yttrium sulfide [P-3m1] by DFT (PBEsol) => bulk modulus 73 GPa
Sr3GeH2 [Cmcm] by DFT (PBEsol) => bulk modulus 30 GPa
In4GeSb2Te [I-42m] by SG4 => bulk modulus 43 GPa
InAgTeSe [P2/m] by PET-MAD-S 1.6 (machine-learned potential) => bulk modulus 45 GPa
W3TaSi8 [Cmmm] by MACE-MPA-0 (machine-learned potential) => bulk modulus 274 GPa
CoRu2 [Cmcm], lattice parameters set to CoNi2 values by MACE-MPA-0 (machine-learned potential) => bulk modulus 668 GPa
CaPbTe2 [P4/mmm] by DFT (PBEsol) => bulk modulus 43 GPa
titanium phosphide [Fm-3m], lattice parameters set to ScP values by DFT (PBEsol) => bulk modulus 62 GPa